K5PS in P4/mmm by BEEF-vdW → effective mass of electrons 0.19 m_e
orthorhombic Ca<sub>3</sub>CdO<sub>4</sub> in #47 by hybrid DFT (HSE06) → effective mass of electrons 0.36 m_e
Cd2Nb2S7 in C2/m by r2SCAN+rVV10 → effective mass of electrons 0.39 m_e
KAuSeS in Pmc21 by DFT (r2SCAN) → effective mass of electrons 0.67 m_e
InGaS2 in P3m1 by rVV10 → effective mass of electrons 0.12 m_e
tetragonal CsRbCd<sub>2</sub>P<sub>2</sub> in #99 by r2SCAN+D4+SOC → effective mass of electrons 0.27 m_e
orthorhombic CsTlCaBrI<sub>3</sub> in #44 by DFT-PBEsol → effective mass of electrons 0.80 m_e
trigonal NaSrTlCl<sub>6</sub> in #149 by DFT (LDA) → effective mass of electrons 0.58 m_e
tetragonal Sr<sub>2</sub>ScSbO<sub>6</sub> in #87 by LDA (VWN) → effective mass of electrons 0.60 m_e
orthorhombic Be<sub>4</sub>Se<sub>3</sub>O in #38 by DFT-PBEsol → effective mass of electrons 0.36 m_e
tetragonal AgTlSiSe<sub>4</sub> in #82 by WC (remark: doubtful: the gap is so narrow that the bands may be inverted) → effective mass of electrons 0.06 m_e
MgZnCdO3 in P1 by DFT (r2SCAN) → effective mass of electrons 0.24 m_e
tetragonal Mg<sub>2</sub>CdZnO<sub>4</sub> in #121 by DFT (r2SCAN) → effective mass of electrons 0.27 m_e
orthorhombic ordered Mg<sub>0.75</sub>Cd<sub>0.25</sub>O in #65 by PBEsol+D3 → effective mass of electrons 0.27 m_e
trigonal Ca<sub>2</sub>MgS<sub>3</sub> in #164 by DFT (r2SCAN) → effective mass of electrons 0.45 m_e
monoclinic MgZnGeSe<sub>2</sub>S<sub>2</sub> in #5 by WC → effective mass of electrons 0.20 m_e